Formula	Symmetry	Case	Theory	Remark	Result
TiCl4 adsorbed on H-terminated Ge(111), with one H on each top Ge atom	-	molecular adsorbate, areal density 0.80 nm⁻²	r2SCAN+rVV10	the gap nearly closes, so it's sensitive to the cell and method	deformation energy of the substrate 0.00 eV; adsorbate strain energy (distortion/interaction analysis) 0.02 eV; ΔE_int of the deformed adsorbate and slab -0.33 eV; nonlocal dispersion contribution to the adsorption energy -0.26 eV; ZPE change on adsorption 0.01 eV; harmonic wavenumber of the highest-frequency adsorbate mode 493 cm⁻¹
a Ga dangling bond (backed by three As) near the interface of Al2O3 on In0.5Ga0.5As(110)	-	1.1 Å into the In0.5Ga0.5As from interface 1, the upper (110) face of In0.5Ga0.5As against Al2O3	DFT-HSE06	one site in one model; a charge may be bound only by the small cell	net spin magnetic moment in charge state -1 0.00 μB; shortest bond length of the Ga atom, to As, charge state -1 2.536 angstrom; net atomic charge on the Ga atom from IAO population analysis, charge state -1 -0.13 e
an isolated pair of neutral In and Pb atoms	-	lowest electronic state found, classical scattering by the repulsive part of the potential, by centre-of-mass energy	scalar-relativistic MP2	not checked against measurements	elastic momentum-transfer cross section Q_m at 100 eV 5.86 Å²; elastic momentum-transfer cross section Q_m at 300 eV 3.91 Å²
alpha-Ga2O3	R-3c	C on O's site, charge +4, C relaxed off the site, like an interstitial beside a vacancy, no free-carrier scattering, 1e20 defects/cm³	HSE06 (partly with r2SCAN force constants) + T-matrix and Boltzmann transport	the same calculation in r2SCAN missed its lab check on dopants that give free carriers; the defect's scattering is probably a little low	phonon thermal conductivity normal to the c-axis at room temperature 8.53 W m-1 K-1; κ_ph(300 K) along c 9.90 W m-1 K-1
diamond-structure Si (Fd-3m) in which C replaces 0.463% of the atoms (N_C = 2.3×10²⁰ cm⁻³)	-	neutral dopants arranged periodically, fixed undoped r2SCAN cell, without spin-orbit interaction	DFT-r2SCAN	not checked against measurements	ratio of free-carrier concentration in the host bands to dopant concentration 0.00
amorphous Al2O3 with 7.2 OH per nm²	-	reaction Mo(cht)(CO)3 → Mo(cht)(CO)2* + CO (Mo(cht)(CO)3 = tricarbonyl(cycloheptatriene)molybdenum) at a full inhibitor layer of acetylacetone (enol) (bound by Hacac + OH* → C5H7O2* + H2O; 3.6 per nm²), less one molecule per cell,, 1.11 nm² cell, gas at 10 Pa	transition-state theory on r2SCAN+rVV10	not checked against measurements; a lower path may exist; an unconfirmed saddle; one patch of a glass that a learned potential made; the slab has a lower form; with estimated vibrations	activation energy for reaction out of the adsorbed state from the Arrhenius equation at 250 °C 2.72 eV; base-10 logarithm of the Arrhenius A factor for reaction from the adsorbed precursor state in s⁻¹ at 250 °C 11.8; log10 of the forward rate constant from the adsorbed state (s⁻¹) at 250 °C -14.4; log10 of the backward rate constant (s⁻¹) at 250 °C 10.0; log10 of the reaction probability per impingement at T = 250 °C -26.4
[Ni(SO4)(OH)(H2O)4]⁻(aq)	-	octahedral, triplet, ligand bound by 1 sulfuryl O; ligand, in any protonation state: sulfate	ωB97M-V/SMD//B3LYP-D4 with no outer waters	-	Wiberg bond order from Ni to the ligand's sulfuryl O 0.17; WBO(Ni–OH) 0.26; smallest Wiberg bond order among the Ni–OH2 bonds 0.13; max. WBI(Ni–OH2) 0.16
beta-Si3N4	No. 176	boron-boron pair (B_Si–B_Si), charge -1, spin 1/2, about Cs symmetry, nucleus: Si with 4 N at 1.73 to 1.76 Å, 3.28 Å from the atom with the most spin, mean of 4 alike	r2SCAN on HSE06 geometries	-	Voronoi spin population of the atom 0.000 electrons
amorphous 2:1:1 indium-gallium-zinc oxide	-	O atom (bonded to 2 In and 1 Ga at 1.80 to 2.15 Å) (the higher in coupling of 2 such), pristine, quenched model 3	LAK on r2SCAN geometries	such values missed their lab check; a learned potential made the glass	electric quadrupole coupling constant C_Q of the O-17 nucleus 5.20 MHz
Si(100)-2×1 with both atoms of every dimer capped by a single H	-	reaction Si-H* + Hf(OMe)4 → Si-Hf(OMe)3* + MeOH (ligand exchange on a hydrogen-ended surface), A = 1.18 nm² per surface cell	rev-vdW-DF2//r2SCAN+rVV10	not checked against measurements	forward reaction barrier from the adsorbed state 1.07 eV; energy of the transition state above the separated reactants 0.63 eV; reverse activation energy from the adsorbed products 0.65 eV; effective energy barrier including the desorption step (largest climb from any state to any later state) 1.15 eV
Rh2B	No. 62	crystal structure from r2SCAN, cell edges b, a, c in order of increasing length	DFT-HSE06	-	mean Fermi velocity v_F 3.66 ×10⁵ m/s
polar orthorhombic Hf0.5Zr0.5O2 with Ge substituting for 6.25% of the cations	-	(001) film, +1% biaxial strain, one Hf15Zr15Ge2O64 SQS, lowest-barrier unconstrained switching path found, 32 f.u.	r2SCAN+rVV10	-	volume per cation site (TS) 34.18 Å3; calculated energy band gap (at the transition state) 4.5 eV
gaseous Zr(vinyl)(OMe)3	-	name: trimethoxo(vinyl)zirconium	r2SCAN-D4//ωB97X-D3(BJ)	not checked against measurements	VIE 8.40 eV; ionization energy (adiabatic) 7.74 eV
4H-SiC	-	phosphorus-hydrogen pair (P_C–H_i), most stable geometry for each charge state	DFT-HSE06	not checked against measurements	P_min (q = 0), lowest principal value of the elastic dipole tensor P_ij (P > 0 for expansion) 19.6 eV; median of the three elastic dipole tensor eigenvalues for the defect with charge 0 (positive when the crystal tends to expand) 19.9 eV; highest principal component of the elastic dipole tensor, P_max (charge state 0, positive for expansion of the host) 22.0 eV
W(110) with adsorbed AlCl3	-	-	rev-vdW-DF2	some starts fell apart, so it may be short-lived	ZPE change on adsorption 0.01 eV; net Bader charge of the adsorbate -0.37 e; adsorption-induced work function change at a coverage of one adsorbate per 1.14 nm² 0.36 eV; highest adsorbate normal-mode frequency (harmonic approximation) 510 cm⁻¹
regular hafnium-oxygen bond near the interface of amorphous HfO2 on amorphous InGaZn4O7	-	1.7 Å into the amorphous HfO2 from interface 2, total charge 0, reaction: among the atoms of Hf-O + HF, a step that breaks In-F, Zn-F, Hf-O, Hf-O and O-H and forms Zn-O, O-H, Hf-F and Hf-F	RPBE	one path at one site in one model; a more direct path may be much lower; may include a change elsewhere in the stack; not checked against measurements	E_TS − E(site⁰) − E(HF, gas) 2.12 eV
reaction AlH(CH3)2* + TaCl5* → AlH(CH3)2Cl* + TaCl4* on the Al-terminated Al3Ta(110) surface	-	-	optB88-vdW//rev-vdW-DF2	the same calculation in rev-vdW-DF2 missed its lab check	ΔE‡ from the separately adsorbed reactants 0.44 eV
N occupying the oxygen site in amorphous 2:1:3 In-Ga-Zn oxide	-	site average	HISS	a learned potential made the glass; not checked against measurements, and a related check on crystals missed; a single hole may be bound too weakly	(+1/0) level's depth below the conduction band minimum 1.08 eV; (0/-1) level's depth below the conduction band minimum 0.86 eV; (+1/0) level relative to the valence band maximum 2.01 eV; (0/-1) level relative to the valence band maximum 2.23 eV
InAs	-	antimony dopant on an indium site, net charge +2 e	DFT-r2SCAN	-	interatomic separation r(Sb-As) for the 4 As atoms closest to Sb 2.65 angstrom
bare RuAl(110)	-	C atom (bonded to 3 H and B) of intact adsorbed BMe3, coverage 1.00 per nm²	r2SCAN ΔSCF on r2SCAN+rVV10 geometries	its lab check passed, but had no case like this	C 1s core-electron binding energy (CEBE) from E_F on a scale anchored to one measured line 283.37 eV
GaN	-	arsenic-hydrogen pair (As_N–H_i), charge +1, atom: Ga with 2 N at 1.85 Å, 1 H at 1.89 Å and 1 As at 2.27 Å, 1.9 Å from the defect	DFT-r2SCAN	-	net Bader charge on Ga in the ground state 1.33 e; shift in the QTAIM atomic charge of Ga from its value in the defect-free crystal -0.28 e
free-standing Hf0.5Zr0.5O2 slab (parent phase: polar orthorhombic Pca21, orientation: (101), cation layers: 8)	-	polar along c, Hf and Zr ordered in alternate layers, positive face with 4 adsorbed H2O minus 1 H⁺, negative face with 4 adsorbed H2O plus 1 H⁺, all per 37 Å²	PBEsol on r2SCAN+rVV10 geometries	not checked against measurements	specific surface energy (mean of both faces, relative to the crystal and free H2O at 0 K) -0.6 J m-2; relative energy (references: bulk monoclinic P21/c and free H2O, 0 K) -114.2 meV per cation; energy of the uncleaved crystal above the bulk monoclinic phase (space group P21/c) 55.2 meV per cation; ΔE_ads per cell for H2O on the clean film (negative for exothermic adsorption) -11.127 eV
gas-phase EI fragmentation GeFI3 + e⁻ → [GeFI2]⁺ + I + 2e⁻	-	-	r2SCAN-D4//ωB97X-D3(BJ)	not checked against measurements	minimum energy thermochemically required for the reaction at 0 K 10.48 eV
methylated amorphous SiO2 (a model of SiOCH), with 2.8 Si-CH3 and 1.4 OH per nm²	-	reaction O-H* + SiHCl3 → O-SiCl3* + H2, 1.45 nm² cell	rev-vdW-DF2//r2SCAN+rVV10	r2SCAN+rVV10 missed its lab check on barriers; one patch of a glass that a learned potential made; the slab may have a lower form	transition-state energy relative to the adsorbed state 1.61 eV; saddle-point energy relative to the isolated reactants 1.15 eV